Calculated properties

free pair of neutral chromium and iron atoms, different orbitals for different spins, lowest state found
functional: scalar-relativistic LDA
remark: unlike r2SCAN's
excess of α over β electrons at an interatomic distance of 0.2 Å: 0.00

atomic H adsorbed on amorphous SiO2 with 4.1 Si-CH3 per nm², surface coverage 0.69 /nm²
functional: ωB97M-V//r2SCAN+rVV10
remark: not checked against measurements; one small patch, and a learned potential made the glass; at best metastable, as a reacted form is lower in r2SCAN+rVV10
adsorption energy, negative when adsorption is favourable: 0.05 eV
adsorption energy per half H₂ molecule consumed, free H₂ as reference: 2.40 eV

bare monoclinic WO3(001), ordered monolayer of the phosphonic acid C4H11O3P (R-PO(OH)2 → RPO3H* + H*, R = butyl, H* on a surface anion), 3.69 molecules per nm², 2 per cell
functional: rev-vdW-DF2
remark: not checked against measurements; protons moved, so the layer isn't quite the equation's product
grafting energy per molecule from the vapour onto the ungrafted surface (favourable when negative): -2.18 eV
ΔE_rxn per unit area (vs uncoated surface + gas, negative if exothermic): -8.1 eV/nm²

O_i in amorphous InGaZnO₄ generated with a cooling rate of 3 K/ps, at a site where it rests at charge 0 as a peroxide ion, with O bonded to Ga at 2.06 Å, In at 2.37 Å, In at 2.44 Å, and O bonded to Ga at 1.86 Å, In at 2.44 Å
functional: r²SCAN
remark: a learned potential made the glass; not checked against measurements, and a related check on crystals missed; a single hole may be bound too weakly; one site in one model; includes a lasting rearrangement of the glass
effective electron–electron correlation energy U: -0.68 eV